Computed values

r2SCAN meta-GGA gives TiTaSnC in No. 187 (remark: metallic, and in good metals electrons carry most of the heat) a Pugh ratio (K/G) of 2.22, a P-wave velocity VP of 5.20 km s⁻¹, a sound velocity vT (shear mode) of 2.76 km s⁻¹, a mean sound speed of 3.08 km s⁻¹, a TD of 371 K and a κ_min of 0.97 W/mK.
r2SCAN meta-GGA gives CaSc₂Ru in No. 123 a volume-normalized absorption cross section of a small nanosphere in water (400–700 nm) of 21 μm²/μm³ and a volume-normalized absorption cross section of a small nanosphere in water (700–1350 nm) of 7.3 μm²/μm³.
r2SCAN+rVV10 shifted to the HSE06 gap gives NaTl₂PS₄ in No. 121 a real part of the refractive index at 589 nm with the electric field perpendicular to c of 2.80 and a refractive index nc at 589 nm of 2.71.
r2SCAN meta-GGA predicts that ZrV₂Al₄ in No. 139 has a density of states at the Fermi level of 0.26 per eV per atom.
r2SCAN+rVV10 shifted to the HSE06 gap predicts that Sr₃TeS₂ in No. 164 has a computed offset of the absorption onset above the band gap of 0.66 eV, a threshold energy for direct absorption of 10 per micrometer of 3.66 eV, an α_dir(589 nm) of 0.00 per μm and a limiting efficiency of a 0.5-micrometre-thick solar cell based on the direct absorption spectrum of 3.5 %.
r2SCAN meta-GGA gives La₂Ag₃Al in No. 8 a C11 of 78.7 GPa, a C12 of 52.7 GPa, a C13 of 49.9 GPa, a C22 of 115 GPa, a C23 of 50.8 GPa and a C33 of 78.9 GPa.
r2SCAN+rVV10 predicts that KAg2IrCl6 in R-3 has an electron effective mass m* of 6.70 m₀.
r2SCAN meta-GGA gives LiRa₂Fe₂N₃ in No. 15 a computed minimum direct band gap of 0.88 eV and a computed Eg (with SOC) of 0.81 eV.
r2SCAN meta-GGA gives Hf₂Ru₃Sb₂ in No. 160 a mean atoms-in-molecules (AIM) charge on Hf of 1.62 e, a mean atoms-in-molecules (AIM) charge on Ru of -1.02 e and a mean atoms-in-molecules (AIM) charge on Sb of -0.09 e.
r2SCAN meta-GGA gives Mg₃MnN₄ in No. 31 an elastic shear modulus of 53.2 GPa, a Young's modulus (Y) of 141 GPa, a Poisson's ratio σ of 0.32, a theoretical density of 3.19 g/cm^3, a bulk modulus −V(∂P/∂V) of 133 GPa and a universal anisotropy factor AU of 0.08.
HSE06 hybrid DFT predicts that LiV2Se4 in C2/m has a computed band gap of 0.00 eV.
r2SCAN meta-GGA predicts that the Mössbauer hyperfine parameters of 193Ir in Ca₁₃Ir₂ in No. 2 has an iridium isomer shift referenced to metallic iridium of 2.98 mm/s.
r2SCAN meta-GGA gives La₃CuZn₃ in No. 44 a Zn 3d electron count per atom (filled states) of 9.9 and a barycentre of the filled part of the Zn 3d band referenced to the Fermi energy of -7.28 eV.
r2SCAN+rVV10 predicts that CaIn₂Sb in No. 119 has an interband ε2 at 0.5 eV of 87, an interband ε2 at 0.75 eV of 78, an interband ε2 at 1 eV of 52, an interband ε2 at 1.25 eV of 41, an interband ε2 at 1.5 eV of 30 and an interband ε2 at 2 eV of 33.
r2SCAN shifted to the HSE06 gap with spin–orbit coupling gives PbTaNbO₆ in No. 163 a real part of the refractive index at 589 nm with the electric field perpendicular to c of 2.30 and a refractive index nc at 589 nm of 2.26.
r2SCAN+rVV10 gives Tl₂ZnBr₈ in No. 12 an enthalpy of formation of -0.63 eV per atom.